formula & space group & system & functional & remark & result \\
\hline
VOCl (vanadium oxymonochloride) & Pmmn, orthorhombic & substitutional Co impurity at the vanadium site, 12.5% Co & rev-vdW-DF2 & - & lattice parameter along the a axis 3.317 angstrom; lattice parameter b 3.760 angstrom; unit-cell parameter c 7.728 angstrom; mean distance between the dopant and its 6 nearest neighbours 2.230 angstrom; per-atom volume change ΔV/V$_{0}$ -0.761 % \\
HfSiC2 & P3m1 & (11-20) surface, 6.7 Å film & DFT-LDA & - & ionisation energy 4.07 eV \\
NbTaO$_{5}$ & Pmc2$_{1}$, orthorhombic & - & r²SCAN & doubtful & hole effective mass m$_{h}$* harmonically averaged over directions 4.259 m_e \\
NbTiSi$_{4}$ & Pmma, orthorhombic & (100) facet, 7.1 Å film & DFT-LDA & - & density of states within about 0.2 eV of the Fermi energy 0.455 states/eV per atom \\
Ca$_{2}$Cd$_{2}$AsPCl$_{2}$ & Pmm2, orthorhombic & - & revPBE & - & calculated band gap E$_{g}$ 0.20 eV \\
SnSiC2 & P3m1 & - & GGA-PBE & - & enthalpy of formation 0.41 eV/atom \\
Nb$_{4}$CN$_{3}$ & Cm, monoclinic & neutral Nb vacancy (next to 3 C and 3 N), 24-atom cell, from the pure elements & RPBE & doubtful: it includes the strain energy of another functional's geometry & formation energy 3.81 eV \\
GaIn$_{3}$Se$_{4}$ & P3m1, trigonal & substitutional Si impurity at the In site (site 3 of 3), 8.33% Si & r2SCAN+D3(BJ) & - & lattice parameter along the a axis 3.946 angstrom; unit-cell parameter c 16.68 angstrom; mean distance between the dopant and its 4 nearest neighbours 2.420 angstrom; per-atom volume change ΔV/V$_{0}$ -0.793 % \\